Computed values

| Crystal | Space group | System | Method | Ionization potential [eV] |
|---|---|---|---|---|
| PbNi2V2O8 | I41cd | (100) surface | r2SCAN+U | 6.52 |
| K3Zn7TlSn6Sb10 | No. 161 | (11-20)-oriented surface | r2SCAN | 3.98 |
| FeVO4-IV | - | (010)-oriented surface | r2SCAN+U | 6.97 |
| Y3InTe6 | No. 36 | (110)-oriented surface | r2SCAN | 5.42 |
| IrTe3 | No. 29 | (010)-oriented surface | r2SCAN+rVV10 | 5.07 |
| orthorhombic-I ZrO2 | - | (211)-oriented surface | r2SCAN | 6.91 |
| bixbyite La2O3 | - | (111)-oriented surface | r2SCAN | 4.92 |
| Cs2ZrO3 | No. 63 | (110)-oriented surface | r2SCAN+rVV10 | 3.35 |
| GeO2 | Pbcn | (110) surface | r2SCAN | 7.78 |
| GdAu3O6 | No. 15 | (001)-oriented surface | r2SCAN | 6.60 |
| LiMoOCl2F3 | No. 12 | (001)-oriented surface | r2SCAN+rVV10 | 8.09 |
| CuGaAl4Se8 | No. 111 | (001)-oriented surface | r2SCAN | 5.68 |
| orthorhombic YAlO3 | - | (121)-oriented surface | r2SCAN | 6.65 |
| BeAlCrSe4 | Imma | (001) surface | r2SCAN | 5.60 |
| BeHfO3 | No. 167 | (01-12)-oriented surface | r2SCAN | 7.69 |
| La2BiO2 | Cmcm | (312) surface | r2SCAN | 3.15 |